wurtzite ZnO co-doped with Na (16.7% of cation sites) and Y (16.7% of cation sites), unstressed, one Zn32Na8Y8O48 SQS, uniform polarity inversion across the flat-layer hexagonal state; r2SCAN+rVV10 (remark: this method missed its lab check; real films switch at far lower fields); homogeneous-switching coercive field from the path's steepest slope, forward 8.5 MV/cm; theoretical intrinsic coercivity from the steepest slope of the polarization-reversal path, backward 7.1 MV/cm
an O vacancy with 2 Y in place of 2 Hf beside it near the interface of monoclinic HfO2(001) on amorphous SiO2, 0.2 Å into the monoclinic HfO2 from interface 1; DFT-HSE06 (remark: one site in one model; one charge is only metastable; the defect moves or rebonds away from this site; this method missed its lab check); trap level Et(+1/0) above EV of monoclinic HfO2 -0.38 eV; trap level Et(0/-1) above EV of monoclinic HfO2 7.15 eV
clean Pt(111), ordered monolayer of the carboxylic acid C12H22O2 (R-COOH → RCOO* + ½ H2, R = undec-10-enyl), grafting density 4.28 molecules/nm², 2 per simulation cell; r2SCAN+rVV10 on rev-vdW-DF2 geometries (remark: this kind of calculation missed its lab check; such changes were mostly too negative); ΔΦ -1.68 eV
parallel-stacked bilayer CaCl2 of CdI2 type with AbC–AbC layer sequence, stacking listed bottom to top, anions in uppercase; optB86b-vdW (remark: not checked against measurements); distance from the top atomic plane of the lower layer to the bottom atomic plane of the upper layer 2.960 Å; rigid-layer shear (C) mode frequency 20.1 cm⁻¹; rigid-layer breathing mode frequency 38.8 cm⁻¹
hydroxylated α-Al2O3(0001), with 15.3 bridging OH per nm², band of the bend of OH bonded to two Al (the highest in wavenumber of 3 such; 2 modes per cell) at the reacting site after the step O-H* + (O)2HfCl2* → (O)3HfCl* + HCl (earlier: HfCl4 binds at O-H and loses Cl as HCl, then the grafted group loses Cl as HCl to another O-H), 1.4 nm² cell; r2SCAN+rVV10 (remark: such values missed their lab check in r2SCAN+rVV10; the product may have lower forms); mean harmonic wavenumber weighted by IR intensity 1043 cm⁻¹; harmonic band position after H → D exchange 770 cm⁻¹
the gas-phase abstraction Sc(Me-amd)Cp2 + CH3 → Sc(CH3NC(CH2)NCH3)Cp2 + CH4, Me-amd: N,N'-dimethylacetamidinate; ωB97M-V//ωB97X-D3(BJ); Eckart κ(T) for the highest transition state at T = 100 °C 9.5; Eckart κ(T) for the highest transition state at T = 200 °C 3.7; Eckart κ(T) for the highest transition state at T = 300 °C 2.4; Eckart κ(T) for the highest transition state at T = 400 °C 1.9
zinc-blende ZnS (F-43m), Cr on Zn's site, in its lowest form at each charge; DD-r2SCAN (remark: not checked against measurements); minimum eigenvalue of the elastic dipole tensor P(q = +1), electron chemical potential at the VBM (positive for a defect that expands the host) 0.4 eV; elastic dipole P_mid (intermediate eigenvalue, positive for outward expansion of the crystal), charge +1, EF = VBM 0.8 eV; highest principal component of the elastic dipole tensor, P_max (charge state +1, Fermi level at the valence band maximum, positive for expansion of the host) 5.0 eV
amorphous SiO2 surface with OH at an areal density of 4.1 nm⁻², Hf atom (bonded to 4 O, and to O of the surface) of intact adsorbed Hf(OiPr)4, adsorbed at a surface density of 0.34 × 10¹⁴ per cm²; r2SCAN ΔSCF on r2SCAN+rVV10 geometries (remark: not checked against measurements; one small patch, and a learned potential made the glass; the surface is metastable, as it has a lower form; at best metastable, as a reacted form is lower; less sure for a transition metal in a compound); core-level Hf 4f7/2 binding-energy shift (relative to Hf bonded to 4 O in gaseous Hf(OiPr)4) 0.18 eV; initial-state part of the Hf 4f7/2 shift (relative to Hf bonded to 4 O in gaseous Hf(OiPr)4) 0.72 eV; final-state (screening) part of the Hf 4f7/2 shift (relative to Hf bonded to 4 O in gaseous Hf(OiPr)4) -0.54 eV
gas-phase dissociation SeH(NEt2)⁺ → SeH + NEt2⁺ (rearranged); ωB97M-V//ωB97X-D3(BJ) (remark: not checked against measurements; the ion is at best metastable); dissociation energy D_0 -0.45 eV
substitutional Pd on the Si site 0.6 Å below the Ni-terminated δ-Ni2Si(100) surface, indexed with b < a < c; rev-vdW-DF2 (remark: this method missed its lab check on pure metals); impurity segregation energy, E(this site) − E(same site type 3.5 Å deep) 0.00 eV
diamond(111), with one F on each top C atom, etch step (*C)3CF + HF(g) → (*C)2CF2 + *CH (HF breaking the C-C back bond), 0.88 nm² cell; transition-state theory on HSE06-D3(BJ)//r2SCAN+rVV10 with a ωB97M-V cluster correction (remark: r2SCAN+rVV10 missed its lab check on barriers); log10 reaction rate (s⁻¹ per free site, from gas, 1 Torr, 25 °C) -174.0; log10 reaction rate (s⁻¹ per free site, from gas, 1 Torr, 250 °C) -98.3; log10 reaction rate (s⁻¹ per free site, from gas, 1 Torr, 600 °C) -58.0
hydrogen loss from adsorbed HCOOH (HCOOH* → HCOO* + H*) on the Ru(0001) slab carrying 1.9 preadsorbed C5H4Me groups per nm², supercell area of 1.59 nm²; r2SCAN+rVV10//rev-vdW-DF2 (remark: the same calculation in rev-vdW-DF2 missed its lab check on clean surfaces' barriers; any barrier to entering the layer is left out); transition-state energy referenced to the vapor-phase reactant -0.71 eV
reaction in which H2O2 in water oxidizes the germanium–silicon bond of the SiGe model cluster GeH2(SiH3)-SiH3, reactants plus 6 explicit H2O, etchant conc. 1 M, multistep oxidative route; LC-ωPBE-D3(BJ)/SMD//B3LYP-D4 (remark: this method missed its lab check; the change with temperature is unreliable; a lower path may exist; ωB97M-V's barriers for Ge and SiGe are far above those from measured etch rates); log10 of the Eyring rate constant per bond (s⁻¹) at 80 °C and 1 M etchant -10.8
Mg-doped Σ9 (114)[1-10] symmetric tilt grain boundary in fcc Ir, substitutional solute on the Ir site, 3.19 atoms nm⁻²; DFT-r2SCAN (remark: a lower structure may exist); closest Mg-Mg approach 2.72 Å; nearest-neighbor Mg-Ir distance (shortest) 2.77 Å; Mg solute Bader net charge 1.63 e; segregation-induced normal expansion of the grain boundary, relative to the undecorated boundary -0.04 Å
CH3OH* → CH2OH* + H* on Rh(111) precovered with 3.0 PF3/nm², supercell area of 1.01 nm²; harmonic transition-state theory on r2SCAN+rVV10//rev-vdW-DF2 (remark: the same calculation in rev-vdW-DF2 missed its lab check on clean surfaces' barriers; any barrier to entering the layer is left out; the slab's lower magnetic state isn't used); base-10 logarithm of the reaction probability per incident gas molecule at 300 °C, if not blocked by the layer -0.6
zinc blende GaN co-doped with 16.7% Li and 16.7% Nb on the cation sites, fully relaxed, single Ga32Li8Nb8N48 SQS; DFT (LDA) (remark: not checked against measurements); energy referenced to the wurtzite polymorph -17.6 meV per formula unit
bare (110) surface of GaAs, etch step (*AsH)(*Br)2GaBr → the surface without it + GaBr3(g) (GaBr3 leaving; once the site has reacted with 3 HBr), cell area 1.35 nm²; rev-vdW-DF2//r2SCAN+rVV10 (remark: not checked against measurements); ΔE_rxn (to separated products) 1.31 eV
ordered Hf0.5Zr0.5O2 (Pc), pair made of a N atom occupying an O lattice site and a Ti atom occupying a Hf lattice site, polar orthorhombic phase, Hf and Zr in alternate (001) planes, charge 0, spin 1/2, on the O site with 2 Hf and 1 Zr at a mean 2.11 Å, about C1 symmetry, nucleus: Hf with 6 O at 2.03 to 2.27 Å and 1 N at 2.26 Å, 2.26 Å from the atom with the most spin; PBEsol on HSE06 geometries (remark: hardly checked against measurements for such a metal; this charge is never the stable one; the isotropic part lacks core polarization); ¹⁷⁷Hf Fermi contact hyperfine interaction -12.6 MHz; ¹⁷⁷Hf dipolar HFC A_dip (A∥ = A_iso + 2A_dip) -0.35 MHz
InAl3As4 (P-43m), interstitial W, an ordered alloy; r2SCAN with HSE06 band edges (remark: a lower state may be missing); zero-phonon line for hole capture in charge state 0 1.11 eV; lattice relaxation energy for hole capture by the 0 charge state 0.16 eV; average vibrational quantum for hole capture by a center of charge 0 33 meV; lower bound on the Huang–Rhys factor S for hole capture in charge state 0 5.0; classical energy barrier for hole capture by multiphonon emission at charge 0 1.36 eV; 300 K emission peak width (FWHM) for capture of a VBM hole by the 0 charge state 0.23 eV
bare In0.5Ga0.5As(110), surface Ga atom (bonded to 3 As, and to N of the adsorbate; 0.5 Å below the adsorbate-free surface's top heavy atom) beside intact adsorbed pyridine, coverage 0.69 per nm²; r2SCAN+rVV10 (remark: the alloy is an ordered stand-in); length of the shortest gallium–arsenic bond 2.46 Å; d_max(Ga–As) 2.48 Å; gallium–nitrogen bond distance to the adsorbate 2.10 Å
a shorted capacitor of polar (Pca21) Hf0.5Zr0.5O2 (001) between Mo(110) electrodes, 8 cation planes thick, ordered alloy, bcc Mo strained to fit the film, abrupt single-domain model, polarization counted from cubic fluorite, with Mg in place of all the outermost cations and 1 O removed for each outermost cation at its top interface, polarized toward the top interface, at the interface that the polarization points away from; r2SCAN+rVV10 (remark: not checked against measurements; the film became distorted at an interface); areal density of contacts between zirconium in the film and molybdenum in the electrode 13.9 per nm²; minimum Zr(film)–Mo(electrode) interatomic distance d_min 2.95 Å; interatomic distance averaged over Zr(film)···Mo(electrode) contacts 3.43 Å
titanium disilicide (TiSi2) (P6_222), C40-type structure, fully relaxed shear deformation in the (0001)[-12-10] system; DFT-PBEsol (remark: past the first instability in r2SCAN); true (Cauchy) shear stress when sheared by 28% 17.1 GPa; true (Cauchy) shear stress when sheared by 29.8% 17.1 GPa; true (Cauchy) shear stress when sheared by 31.5% 16.1 GPa
antipolar orthorhombic Pbca ZrO2 with cation fractions of 6.25% lanthanum and 6.25% tantalum, in-plane cell vectors of the polar phase's (001) plane scaled by -2% biaxial strain, own orientation of lowest energy, one special quasi-random Zr28La2Ta2O64 cell; HSE06 on r2SCAN+rVV10 geometries (remark: not checked against measurements); top of the occupied states relative to that of the polar orthorhombic Pca2_1 film, anion-aligned -0.08 eV; anion-aligned conduction band edge, with the polar Pca21 film's conduction band edge as zero -0.22 eV
amorphous oxide of In and Zn in the atomic ratio 1:1, O atom (bonded to 3 In and 1 Zn; 2.84 Å from the defect) at interstitial H (charge -1; as a hydroxyl; nearest metals In at 2.5 Å, In at 2.7 Å, In at 2.8 Å, In at 2.8 Å and In at 3.1 Å); DFT-r2SCAN (remark: such values missed their lab check; a learned potential made the glass; it may ionize in a larger cell; metals trap two of the electrons, and in HSE06 such forms are almost never as stable as charge +1; the sign means little, as η is near 1); oxygen-17 quadrupolar coupling C_Q 1.21 MHz; η (EFG) 0.97